Calculated properties

Task: estimate the r2SCAN result for Pd12PtSn3 in P4/mmm, no. 123.
Answer: Sn 5p PDOS per atom integrated over occupied states 2.4 and DOS-weighted average of E − EF over occupied Sn 5p states -4.32 eV

Task: estimate the r2SCAN+rVV10 result for BiCdO2Br in P2_1/m, no. 11.
Answer: calculated lowest direct bandgap including spin-orbit interaction 3.12 eV

Q: What does r2SCAN+U give for Mn2ScInO6 in R3?
A: The atomic volume is 11.2 Å3/atom.

Q: What does r2SCAN+rVV10 give for C11H5AuCl2F5N in P-1, no. 2?
A: The electron effective mass m* is 0.95 m₀.

Task: estimate the r2SCAN result for Hf5NbRu4 in P4/mmm, no. 123.
Answer: absorptive part of the interband relative permittivity at 3 eV 16 and absorptive part of the interband relative permittivity at 5 eV 13

Task: estimate the r2SCAN+U result for K3CrBrF6 in Pbam, no. 55.
Answer: atomic volume 18.8 Å3/atom

Q: What does r2SCAN give for Ta2MoMn in Pmma, no. 51?
A: The plasma energy is 5.71 eV, the root-mean-square Fermi velocity is 5.55 ×10⁵ m/s, the λ × ρ0 is 9.28 ×10⁻¹⁶ Ω m², the ωp,min is 4.79 eV, the maximum plasma frequency is 6.32 eV and the product of bulk resistivity and mean free path (ρ0λ) along the optimal axis is 7.89 ×10⁻¹⁶ Ω m².

Q: What does r2SCAN give for NaSbP2S6 in P2_1/c, no. 14?
A: The magnitude of CQ(Sb) is 148 MHz and the position of the highest-frequency peak in the antimony NQR spectrum is 44.3 MHz.

Task: estimate the r2SCAN result for MnPd9Te2 in P4/mmm, no. 123.
Answer: Te 5p PDOS per atom integrated over occupied states 3.8 and DOS-weighted average of E − EF over occupied Te 5p states -5.43 eV

Task: estimate the r2SCAN+rVV10 result for Y3GeTe2 in C2/m, no. 12.
Answer: ħω_p (intraband, unscreened) 3.67 eV, minimum unscreened ħω_p over polarizations 3.34 eV, first (lowest) plasmon energy 1.11 eV, extent of the optically clear region above the plasmon energy 0.22 eV, total solar absorptance of an opaque surface 63 % and visible transmittance T_vis at a film thickness of 10 nm 43 %

Task: estimate the r2SCAN + spin-orbit coupling result for NaSCN in Pnma, no. 62.
Answer: spin splitting of the valence band 0.00 meV, VB spin-splitting coefficient α 0.00 eV Å, energy separation of the spin-split conduction bands 0.00 meV and spin-splitting coefficient α for conduction electrons 0.00 eV Å

Q: What does r2SCAN give for Sc3MnGa3Si2 in P-62m, no. 189?
A: The atomic volume is 16.8 Å3/atom.

Q: What does r2SCAN+U give for BaCaFe4O8 in P-31m, no. 162?
A: The net magnetic moment μ is 0.00 μ_B/atom.

Q: What does r2SCAN give for La2Ir4Ga3Ge in P-4m2?
A: The compression modulus is 148 GPa.

Task: estimate the r2SCAN result for Ag3Sb in Pmmn, no. 59.
Answer: Ag 4d PDOS per atom integrated over occupied states 9.9, DOS-weighted average of E − EF over occupied Ag 4d states -5.12 eV, Sb 5s PDOS per atom integrated over occupied states 1.8, DOS-weighted average of E − EF over occupied Sb 5s states -9.63 eV, Sb 5p PDOS per atom integrated over occupied states 4.0 and DOS-weighted average of E − EF over occupied Sb 5p states -3.50 eV

Task: estimate the r2SCAN result for La3Cu2Sn4 in C2/m, no. 12.
Answer: E_form -0.69 eV per atom

Q: What does r2SCAN+rVV10 give for K2Li2ThSe4 in C2/m, no. 12?
A: The distance to the convex hull is 12 meV atom⁻¹, the crystal binding energy relative to isolated atoms is 4.17 eV per atom, the density is 4.41 g/cm3 and the formation energy with SOC is -1.695 eV per atom.

Q: What does r2SCAN give for MgCdS2 in P3m1, no. 156 (remark: elastically unstable)?
A: The stiffness coefficient c11 is 53.4 GPa, the stiffness coefficient c12 is 69.7 GPa, the stiffness coefficient c13 is 34.7 GPa, the stiffness coefficient c33 is 127 GPa, the stiffness coefficient c44 is 6.6 GPa and the stiffness coefficient c14 is -16.9 GPa.

Q: What does r2SCAN give for AsSO5 in P-1, no. 2?
A: The E(VB) − E(VB−1) is 1.35 eV.

Task: estimate the r2SCAN result for MgNi6Sn6 in P6/mmm, no. 191.
Answer: absorption cross section per unit volume of a small sphere in water from 400 to 700 nm 13 μm²/μm³ and absorption cross section per unit volume of a small sphere in water from 700 to 1350 nm 5.2 μm²/μm³

Task: estimate the r2SCAN+rVV10 result for Ac5Pu2S12 in C2/m, no. 12.
Answer: atomic volume 29.4 Å3/atom

Q: What does r2SCAN give for Y5ScAg4 in P4/mmm?
A: The compression modulus is 65 GPa.

Q: What does r2SCAN give for the 121Sb nuclear gamma resonance (NGR) spectrum of Co3Cr3Sb2O16 in P1, no. 1?
A: The mean IS (vs. InSb) is 7.01 mm/s.

Q: What does r2SCAN+U give for FeGaIrO6 in P-31c, no. 163?
A: The effective mass of holes in the a–b plane is 2.7 m₀ and the hole mass parallel to the c-axis is 2.5 m₀.

Q: What does r2SCAN give for CoSn2 in Fm-3m, no. 225?
A: The average net Bader charge per Co atom is -0.53 e and the average net Bader charge per Sn atom is 0.27 e.

Q: What does r2SCAN+U+rVV10 give for Cs2VBr5 in I4mm, no. 107?
A: The 300 K effective density of valence-band states NV is 3.4e+20 per cm³, the E(VB) − E(VB−1) in the spin channel of the valence-band maximum is 0.08 eV and the energy distance to the opposite-spin VBM is 0.52 eV.

Q: What does r2SCAN give for La2AuZn16 in R3m, no. 160?
A: The absorptive part of the interband relative permittivity at 3 eV is 13 and the absorptive part of the interband relative permittivity at 5 eV is 6.2.

Task: estimate the r2SCAN+rVV10 result for Cs2Sn2Sb2Te in C2/m.
Answer: Cs-site Vzz 7.12 ×10²¹ V/m², Cs-site field-gradient asymmetry parameter 0.45, magnitude of CQ(Cs) 0.591 MHz, position of the highest-frequency peak in the cesium NQR spectrum 0.124 MHz, Sn-site Vzz -1.85 ×10²¹ V/m² and Sn-site field-gradient asymmetry parameter 0.12

Task: estimate the r2SCAN result for Hf2Pt in I4/mmm.
Answer: plasma energy 5.32 eV, root-mean-square Fermi velocity 6.73 ×10⁵ m/s, λ × ρ0 11.9 ×10⁻¹⁶ Ω m², ωp,min 5.22 eV, maximum plasma frequency 5.37 eV and product of bulk resistivity and mean free path (ρ0λ) along the optimal axis 11.7 ×10⁻¹⁶ Ω m²

Task: estimate the r2SCAN+rVV10 result for Fr2PuSe3 in C2/m, no. 12.
Answer: atomic volume 37.4 Å3/atom

Q: What does r2SCAN give for Mg3Sb in Pm-3m, no. 221?
A: The g(EF) is 0.37 per eV per atom.

Task: estimate the r2SCAN shifted to the HSE06 gap result for SrAl4S7 in Pmn21.
Answer: index of refraction along a at a wavelength of 589 nm 2.20, index of refraction along b at a wavelength of 589 nm 2.17 and refractive index nc at 589 nm 2.17